| Compound | System | Theory | Remark | Result |
|---|---|---|---|---|
| substitutional nitrogen impurity (N_O) in amorphous InGaZnO4 | at an O site originally bonded to Zn at 1.97 Å, In at 2.06 Å, In at 2.20 Å, In at 2.21 Å, Fermi level at the conduction band minimum, against ½N2 and ½O2 | DD-PBE0 | a learned potential made the glass; not checked against measurements, and a related check on crystals missed; a single hole may be bound too weakly; one site in one model | E_f (q = 0) 4.92 eV |
| HfO2 (polar orthorhombic Pca2₁) doped with B on 6.25% of the cation sublattice and charge-balanced by vacancies on 1.56% of O sites | stress-free, one quasi-random Hf30B2O63 cell, single domain, axis 1 the long one and 3 along the polarization as counted from fluorite | PBEsol | not checked against measurements | elastic stiffness coefficient c44 (Voigt notation) 78 GPa; elastic stiffness coefficient c55 (Voigt notation) 71 GPa; elastic stiffness coefficient c66 (Voigt notation) 108 GPa |
| surface reaction CH3CH(CH3)NC(CH3)NC(CH2)CH3(ads) + O(ads) → CH3CH(CH3)NC(CH3)NC(CH2)CH2(ads) + OH(ads) on Cu(111) | - | rev-vdW-DF2 | this method missed its lab check | ΔE‡ from the separately adsorbed reactants 0.38 eV |
| a-Al2O3 with a surface OH coverage of 7.2 per nm² | reaction O-[C3H9Si]* + GaCl3 → O-GaCl2* + [C3H9Si]Cl at a full inhibitor layer of (dimethylamino)trimethylsilane (bound by SiMe3(NMe2) + H* → SiC3H9* + C2H7N; 2.7 per nm²), less one molecule per cell,, 1.11 nm² cell, gas at 10 Pa | transition-state theory on optB88-vdW//r2SCAN+rVV10 | not checked against measurements; one patch of a glass that a learned potential made; the slab has a lower form; with estimated vibrations | log10 of the net rate per site in s⁻¹ at 150 °C, ignoring competing reactions -10.7; log10 of the net rate per site in s⁻¹ at 250 °C, ignoring competing reactions -6.2; log10 of the net rate per site in s⁻¹ at 350 °C, ignoring competing reactions -3.1 |
| β-Si3N4(0001) surface with 6.0 Cl atoms and 6.0 NH groups per nm² | etch step (*N)2(*NH)SiCl + HCl(g) → (*N)2SiCl2···*NH2 (HCl adding across the Si-N back bond (to *NH)), 1.50 nm² cell | r2SCAN+rVV10 | not checked against measurements | energy of adsorption before reaction (negative = favourable) -0.17 eV; E(product) − E(separated reactants) 1.76 eV |
| In-Ga-Zn oxide (amorphous, 1:3:2 metal atomic ratio) | Ga atom (neighbours O at 1.86, 1.86 and 1.88 Å; nearest metal Zn at 3.05 Å; 1.71 Å from the defect) with the most spin in its sphere at an O vacancy (charge +1; the missing O was bonded to 1 In, 1 Ga and 1 Zn; nearest metals Ga at 1.7 Å, Zn at 2.0 Å, In at 2.5 Å, Ga at 3.1 Å and In at 3.4 Å) | LAK on r2SCAN geometries | a learned potential made the glass; this form is never the stable one in HSE06 | s-projected atomic spin population (PAW sphere) 0.079 electrons; p-projected spin density integrated over the atomic PAW sphere 0.087 electrons; d-orbital spin population in the atom's PAW sphere 0.012 electrons |
| step MoI* + H* ⟶ HI* + Mo* on the Mo(111) slab | - | rev-vdW-DF2 | this method puts whole depositions too far uphill | energy of reaction with all species adsorbed separately 2.32 eV |
| layered hexagonal Al0.75Sc0.25N alloyed with Y (2.08% of the cation sublattice), flat layers imposed | stress-free, one quasi-random Al35Sc12YN48 cell | LDA | not checked against measurements | a-axis lattice constant 3.391 Å; unit-cell dimension along the c axis 4.218 Å |